## Mn3Co (I4/mmm), (001) surface, ending in Co over Mn
r2SCAN meta-GGA results
electron work function: 3.64 eV

## (100) PdY2 surface (Pnma), top layer half a plane of Y, then Y
r2SCAN meta-GGA results
electron work function: 2.75 eV

## (001) pentaniobium trisilicide surface (I4/mcm), top layer Si, then 2 Nb
r2SCAN meta-GGA results
electron work function: 4.84 eV

## (001) IrLaO3 surface (Pnma), top layer 2 O, then O
r2SCAN meta-GGA results
electron work function: 4.64 eV